DFT results

Within HSE06+D3, C6H8N8O8 in C2/m, no. 12 is found to have a shortest N nearest-neighbour distance of 1.016 angstrom and a distance from nitrogen to the furthest atom in its first coordination sphere of 1.409 angstrom.

C2As2F12N2Te4 in P2_1/c, no. 14 was studied in HSE06+D3, where its shortest N nearest-neighbour distance equals 1.153 angstrom and its distance from nitrogen to the furthest atom in its first coordination sphere equals 1.153 angstrom.

C12H16CdN2S8 in C2/m was studied in r2SCAN+D3(BJ), where its shortest N nearest-neighbour distance equals 1.333 angstrom and its distance from nitrogen to the furthest atom in its first coordination sphere equals 1.341 angstrom.

Within r²SCAN, WMo3N4 in C2/m, no. 12 is found to have a shortest N nearest-neighbour distance of 2.149 angstrom and a distance from nitrogen to the furthest atom in its first coordination sphere of 2.224 angstrom.